Simulation summary

We ran GGA-PBEsol on Hf₂Zr₂TaNb₃Sn₄ (C2, monoclinic) and found that its E_f is -0.39 eV/atom.